Computed values

Pb3S2Se(110) surface (I4/mmm), 9.0 Å thick layer
functional: PBEsol
average nearest-neighbour interatomic distance: 2.882 angstrom
vertical distance between the film's topmost and bottommost nuclei: 5.952 angstrom
shortest interatomic distance: 2.828 angstrom

titanium vanadium tungsten nitride TiVWN3 (Amm2), (010) slab, 4.3 Å thick layer
functional: PBE
average nearest-neighbour interatomic distance: 2.018 angstrom
vertical distance between the film's topmost and bottommost nuclei: 2.710 angstrom
shortest interatomic distance: 1.922 angstrom

δ′-dititanium nitride(110) surface (I41/amd), 5.8 Å thick layer
functional: PBEsol
average nearest-neighbour interatomic distance: 1.969 angstrom
vertical distance between the film's topmost and bottommost nuclei: 4.286 angstrom
shortest interatomic distance: 1.905 angstrom

AlBN2, thin film exposing the (11-20) face, approximately 8 Å thick, {110} in cubic notation, with scandium replacing the outermost aluminum
functional: PBEsol
average nearest-neighbour interatomic distance: 1.611 angstrom
thickness excluding van der Waals radii: 7.885 angstrom
distance from a substituted site to the nearest host atom in the film: 1.987 angstrom

Ta5Nb intermetallic (P2/m), (100) slab, 11.4 Å thick layer
functional: PBEsol
average nearest-neighbour interatomic distance: 2.710 angstrom
vertical distance between the film's topmost and bottommost nuclei: 9.707 angstrom
shortest interatomic distance: 2.579 angstrom

Sc2AlInN4 (Cm), (010) surface, 7.8 Å film
functional: PBEsol
average nearest-neighbour interatomic distance: 2.049 angstrom
vertical distance between the film's topmost and bottommost nuclei: 6.416 angstrom
shortest interatomic distance: 1.859 angstrom

PTe2TiZr (R3m), atomically thin sheet, thickness of 2 layers
functional: PBE+D3(BJ)
average nearest-neighbour interatomic distance: 2.642 angstrom
thickness excluding van der Waals radii: 15.90 angstrom
mean interlayer d-spacing: 9.414 angstrom

Co, (0001) film, about 12 Å thick, with Cu for the outermost Co
functional: PBE
average nearest-neighbour interatomic distance: 2.452 angstrom
thickness excluding van der Waals radii: 10.21 angstrom
distance from a substituted site to the nearest host atom in the film: 2.565 angstrom

titanium iridium oxide TiIrO4 (Cmmm), (100) slab, 6.4 Å thick layer
functional: PBEsol
average nearest-neighbour interatomic distance: 1.894 angstrom
vertical distance between the film's topmost and bottommost nuclei: 5.686 angstrom
shortest interatomic distance: 1.840 angstrom

zirconium platinum selenide ZrPtSe4 (P2/m), atomically thin sheet, thickness of 4 layers
functional: PBE+D3(BJ)
remark: doubtful: the cells may differ in a second way, such as a distortion that only some of them made, so their differences needn't come from the stated change
average nearest-neighbour interatomic distance: 2.558 angstrom
thickness excluding van der Waals radii: 21.03 angstrom
mean interlayer d-spacing: 5.882 angstrom

TaW (Cmmm), (010) surface, 6.9 Å film
functional: PBEsol
average nearest-neighbour interatomic distance: 2.733 angstrom
vertical distance between the film's topmost and bottommost nuclei: 4.618 angstrom
shortest interatomic distance: 2.699 angstrom

pyrite-type palladium diselenide(111) surface, 7.3 Å thick layer
functional: PBE
average nearest-neighbour interatomic distance: 2.516 angstrom
vertical distance between the film's topmost and bottommost nuclei: 5.689 angstrom
shortest interatomic distance: 2.492 angstrom